First-principles data

transition-state theory on r2SCAN+rVV10 predicts that the reaction Hf(NMe2)4 → Hf(NMe2)3* + NMe2* (Hf(NMe2)4 = tetrakis(dimethylamido)hafnium) at a full inhibitor layer of (dimethylamino)trimethylsilane (bound by SiMe3(NMe2) → SiC4H12N* + CH3*; 0.9 per nm²) on bare amorphous Al2O3 (1.11 nm² cell, gas at 10 Pa) (remark: not checked against measurements; an unconfirmed saddle; one patch of a glass that a learned potential made; the product can fall back, so it assumes a further step that takes 1 s; with estimated vibrations) has a log10 of the site-normalized net reaction rate in s⁻¹ at 150 °C, with competing channels neglected of -11.7, a log10 of the site-normalized net reaction rate in s⁻¹ at 250 °C, with competing channels neglected of -13.2 and a log10 of the site-normalized net reaction rate in s⁻¹ at 350 °C, with competing channels neglected of -14.2. transition-state theory on optB88-vdW//r2SCAN+rVV10 gives the reaction Ru(dmbd)(CO)2* + H2 → RuH(CO)2(dmbd·H)* (and then RuC8H12O2 leaves to the gas) on a-HfO2 (OH coverage 6.7 nm⁻²) after Ru(dmbd)(CO)3(g) → Ru(dmbd)(CO)2(ads) + CO(g) (lateral cell area 1.19 nm², under 10 Pa of gas) (remark: not checked against measurements; an upper limit; one patch of a glass that a learned potential made; the precursor's own reaction is doubtful; the saddle may be that of another motion) a log10 of the site-normalized net reaction rate in s⁻¹ at 150 °C, with competing channels neglected of -3.0, a log10 of the site-normalized net reaction rate in s⁻¹ at 250 °C, with competing channels neglected of -1.4, a log10 of the site-normalized net reaction rate in s⁻¹ at 350 °C, with competing channels neglected of -0.2 and a log10 of the site-normalized net reaction rate in s⁻¹ at 450 °C, with competing channels neglected of 0.6. transition-state theory on ωB97M-V//r2SCAN+rVV10 gives the reaction O-H* + Mo(NtBu)2(NMe2)2 → O-Mo(NtBu)2(NMe2)* + HNMe2 (Mo(NtBu)2(NMe2)2 = bis(tert-butylimido)bis(dimethylamido)molybdenum) at a full inhibitor layer of trimethoxy(propyl)silane (bound by Si(nPr)(OMe)3 + H* → SiC5H13O2* + CH4O; 2.8 per nm²), less one molecule per cell, on amorphous SiO2 surface bearing 4.1 OH groups per nm² (lateral cell area 1.45 nm², under 10 Pa of gas) (remark: not checked against measurements; one patch of a glass that a learned potential made; the slab has a lower form; with estimated vibrations) a log10 of the site-normalized net reaction rate in s⁻¹ at 150 °C, with competing channels neglected of -2.6, a log10 of the site-normalized net reaction rate in s⁻¹ at 250 °C, with competing channels neglected of -3.2 and a log10 of the site-normalized net reaction rate in s⁻¹ at 350 °C, with competing channels neglected of -3.6. transition-state theory on optB88-vdW//r2SCAN+rVV10 predicts that the reaction HfCp(NMe2)3 → C11H22HfN3* + H* (by C-H scission; HfCp(NMe2)3 = (cyclopentadienyl)tris(dimethylamido)hafnium) at a full inhibitor layer of CF3COOH (bound by CF3COOH → C2O2F3* + ½ H2; 6.1 per nm²), less one molecule per cell, on bare Cu(111) (1.48 nm² cell, gas at 10 Pa) (remark: not checked against measurements; a product has no bond to the surface, and might desorb; an unconfirmed saddle; assumes that the H is carried off; the adsorbed precursor is ionized, so this holds only at about one per cell; the inhibitors move aside, over an unknown barrier; with estimated vibrations) has a log10 of the site-normalized net reaction rate in s⁻¹ at 150 °C, with competing channels neglected of 2.5, a log10 of the site-normalized net reaction rate in s⁻¹ at 250 °C, with competing channels neglected of 1.6 and a log10 of the site-normalized net reaction rate in s⁻¹ at 350 °C, with competing channels neglected of 0.9. transition-state theory on rev-vdW-DF2//r2SCAN+rVV10 gives the reaction [C4H4S]* + Ru(tmm)(CO)3 → [C4H4S]Ru(tmm)(CO)2* + CO (Ru(tmm)(CO)3 = tricarbonyl(trimethylenemethane)ruthenium) at a full inhibitor layer of thiophene (bound by thiophene → C4H4S*; 2.5 per nm²), less one molecule per cell, on bare (0001) face of ruthenium (lateral cell area 1.57 nm², under 10 Pa of gas) (remark: not checked against measurements; from a constrained structure, not a true saddle; other bonds change too; the top may be a constrained point on the way into the layer; with estimated vibrations) a log10 of the site-normalized net reaction rate in s⁻¹ at 150 °C, with competing channels neglected of -0.4, a log10 of the site-normalized net reaction rate in s⁻¹ at 250 °C, with competing channels neglected of -0.6 and a log10 of the site-normalized net reaction rate in s⁻¹ at 350 °C, with competing channels neglected of -0.8. transition-state theory on rev-vdW-DF2//r2SCAN+rVV10 gives the reaction HfCl4 → HfCl3* + Cl* at a full inhibitor layer of CF3COOH (bound by CF3COOH → C2OF3* + O* + ½ H2; 3.4 per nm²) on bare (110) face of tungsten (lateral cell area 1.48 nm², under 10 Pa of gas) (remark: not checked against measurements; from a constrained structure, not a true saddle; the product can fall back, so it assumes a further step that takes 1 s; with estimated vibrations) a log10 of the site-normalized net reaction rate in s⁻¹ at 150 °C, with competing channels neglected of 1.1, a log10 of the site-normalized net reaction rate in s⁻¹ at 250 °C, with competing channels neglected of -1.8 and a log10 of the site-normalized net reaction rate in s⁻¹ at 350 °C, with competing channels neglected of -3.7. transition-state theory on ωB97M-V//r2SCAN+rVV10 predicts that the reaction N-H* + HfCl4 → N-HfCl3* + HCl at a full inhibitor layer of benzoic acid (bound by PhCOOH + NH2* → C7H5O2* + NH3; 4.3 per nm²) on a-Si3N4 with 4.3 NH2/nm² and 4.3 NH/nm² (lateral cell area 1.16 nm², under 10 Pa of gas) (remark: not checked against measurements; from a constrained structure, not a true saddle; its edge-sharing tetrahedra may be unusually reactive; one patch of a glass that a learned potential made; the final products' energy is unknown; the slab has a lower form; with estimated vibrations) has a log10 of the site-normalized net reaction rate in s⁻¹ at 150 °C, with competing channels neglected of -31.6, a log10 of the site-normalized net reaction rate in s⁻¹ at 250 °C, with competing channels neglected of -26.0 and a log10 of the site-normalized net reaction rate in s⁻¹ at 350 °C, with competing channels neglected of -22.1. transition-state theory on rev-vdW-DF2//r2SCAN+rVV10 predicts that the reaction AsH3 → AsH2* + H* (opening one of the surface's Si-Si bonds) on Si(100)-(2×1) with Cl-Si-Si-Cl surface dimers (one Cl per dimer atom) (lateral cell area 1.18 nm², under 10 Pa of gas) (remark: this method missed its lab check on sticking probabilities; the product can fall back, so it assumes a further step that takes 1 s; with estimated vibrations) has a log10 of the site-normalized net reaction rate in s⁻¹ at 150 °C, with competing channels neglected of -20.8, a log10 of the site-normalized net reaction rate in s⁻¹ at 250 °C, with competing channels neglected of -16.8, a log10 of the site-normalized net reaction rate in s⁻¹ at 350 °C, with competing channels neglected of -15.7 and a log10 of the site-normalized net reaction rate in s⁻¹ at 450 °C, with competing channels neglected of -15.4. transition-state theory on rev-vdW-DF2//r2SCAN+rVV10 gives the reaction MoF6 → MoF5* + F* at a full inhibitor layer of butylphosphonic acid (bound by BuPO3H2 → PC4H10O3* + ½ H2; 5.6 per nm²) on clean TiN(100) surface (lateral cell area 1.78 nm², under 10 Pa of gas) (remark: not checked against measurements; from a constrained structure, not a true saddle; its electronic state is in doubt; the adsorbed precursor is ionized, so this holds only at about one per cell; the final products' energy is unknown; with estimated vibrations) a log10 of the site-normalized net reaction rate in s⁻¹ at 250 °C, with competing channels neglected of -57.6, a log10 of the site-normalized net reaction rate in s⁻¹ at 400 °C, with competing channels neglected of -44.9 and a log10 of the site-normalized net reaction rate in s⁻¹ at 550 °C, with competing channels neglected of -36.8. transition-state theory on optB88-vdW//r2SCAN+rVV10 predicts that the reaction O-H* + HfCp(OMe)3 → O-Hf(OMe)3* + CpH (HfCp(OMe)3 = (cyclopentadienyl)trimethoxohafnium) on OH-covered Cu2O(100) (5.6 bridging OH per nm²), a model for native Cu oxide (lateral cell area 1.43 nm², under 10 Pa of gas) (remark: r2SCAN+rVV10 missed its lab check on sticking probabilities; with estimated vibrations) has a log10 of the site-normalized net reaction rate in s⁻¹ at 150 °C, with competing channels neglected of 1.1, a log10 of the site-normalized net reaction rate in s⁻¹ at 250 °C, with competing channels neglected of 0.0, a log10 of the site-normalized net reaction rate in s⁻¹ at 350 °C, with competing channels neglected of -0.7 and a log10 of the site-normalized net reaction rate in s⁻¹ at 450 °C, with competing channels neglected of -1.1. transition-state theory on rev-vdW-DF2//r2SCAN+rVV10 gives the reaction Zr(NMe2)4 → Zr(NMe2)3* + NMe2* (Zr(NMe2)4 = tetrakis(dimethylamido)zirconium) at a full inhibitor layer of acetic acid (bound by AcOH + OH* → C2H3O2* + H2O; 4.5 per nm²), less one molecule per cell, on hydroxylated monoclinic ZrO2(-111), with 4.5 bridging OH per nm² (1.33 nm² cell, gas at 10 Pa) (remark: not checked against measurements; from a constrained structure, not a true saddle; in the adsorbed product the ligand only bridges to the surface; the product can fall back, so it assumes a further step that takes 1 s; with estimated vibrations) a log10 of the site-normalized net reaction rate in s⁻¹ at 150 °C, with competing channels neglected of -25.0, a log10 of the site-normalized net reaction rate in s⁻¹ at 250 °C, with competing channels neglected of -24.3 and a log10 of the site-normalized net reaction rate in s⁻¹ at 350 °C, with competing channels neglected of -23.8. transition-state theory on optB88-vdW//r2SCAN+rVV10 predicts that the reaction butanal → butanal* (bound by its C and its O) on W native oxide, modeled as a-WO3 with 4.1 OH/nm² (lateral cell area 1.46 nm², under 10 Pa of gas) (remark: r2SCAN+rVV10 missed its lab check on sticking probabilities; a higher saddle may lie on the way; an unconfirmed saddle; from a constrained structure, not a true saddle; one patch of a glass that a learned potential made; the product can fall back, so it assumes a further step that takes 1 s; with estimated vibrations) has a log10 of the site-normalized net reaction rate in s⁻¹ at 150 °C, with competing channels neglected of -8.9, a log10 of the site-normalized net reaction rate in s⁻¹ at 250 °C, with competing channels neglected of -9.8, a log10 of the site-normalized net reaction rate in s⁻¹ at 350 °C, with competing channels neglected of -10.6 and a log10 of the site-normalized net reaction rate in s⁻¹ at 450 °C, with competing channels neglected of -11.2. transition-state theory on HSE06-D3(BJ)//r2SCAN+rVV10 predicts that the reaction [C2H5O]* + Hf(NMe2)4 → NMe2* + [C2H5O]Hf(NMe2)3 (Hf(NMe2)4 = tetrakis(dimethylamido)hafnium) at a full inhibitor layer of ethanol (bound by EtOH + OH* → C2H5O* + H2O; 4.1 per nm²) on amorphous TiO2 surface bearing 4.1 OH groups per nm² (lateral cell area 1.46 nm², under 10 Pa of gas) (remark: not checked against measurements; no saddle was found; one patch of a glass that a learned potential made; the adsorbed product is only the whole precursor, with a bridging ligand; the products lie above the transition state; with estimated vibrations) has a log10 of the site-normalized net reaction rate in s⁻¹ at 150 °C, with competing channels neglected of 3.8, a log10 of the site-normalized net reaction rate in s⁻¹ at 250 °C, with competing channels neglected of 3.8 and a log10 of the site-normalized net reaction rate in s⁻¹ at 350 °C, with competing channels neglected of 3.7.